First-principles data

Formula, Symmetry, Method, Atomic volume [A^3/atom]
Ga₂AlAs₂P, "Imm2, No. 44", PBEsol, 21.9
SrAl₂HfO₆, "P-6m2, No. 187", PET-OMat-S (machine-learned potential), 13.6
HfZrTiSiO₈, "I-4, No. 82", MACE-MPA-0+D3(BJ) (machine-learned potential), 10.4
CaInAsS, "R3m, No. 160", HSE06, 30.1
MnCo₅, "Cmmm, No. 65", PET-OMat-S (machine-learned potential), 11.2
La₅InSe₄, "I4/m, No. 87", PET-OMat-S (machine-learned potential), 29.9
Sr2Bi2S7, Imma, r²SCAN, 26.9
Co2Ag3Cu3, Amm2, EAM (force field), 13.9